According to PET-MAD-S 1.6 (machine-learned potential), In5PAs2Sb2(11-20) (R3m) (6.7 Å film) has a surface energy of 0.55 J/m². According to LDA (VWN), the (110) surface of zinc-blende InSb (F-43m) (11.7 Å film) (remark: doubtful: it includes the strain energy of another functional's geometry) has a surface energy of 0.50 J/m². According to PW91, InAu3(100) (Pmmn) (4.7 Å film) (remark: doubtful: it includes the strain energy of another functional's geometry) has a surface energy of 0.44 J/m². At the LDA level, SnCdAs2(11-20) (R-3m) (4.0 Å film) shows a surface energy of 0.49 J/m². According to GGA-PBEsol, V2CN(110) (P4/mmm) (6.2 Å film) (remark: doubtful: it includes the strain energy of another functional's geometry) has a surface energy of 1.55 J/m². At the GGA-PBEsol level, NiCoGeSi(001) (P2_1) (13.8 Å film) (remark: doubtful: it includes the strain energy of another functional's geometry) shows a surface energy of 1.31 J/m². At the BLYP level, GaRu3(0001) (P6_3/mmc) (4.4 Å film) (remark: doubtful: it includes the strain energy of another functional's geometry) shows a surface energy of 1.05 J/m². According to PET-OMAD-S (machine-learned potential), the (10-10) surface of w-BN (P63mc) (6.6 Å film) has a surface energy of 0.29 J/m².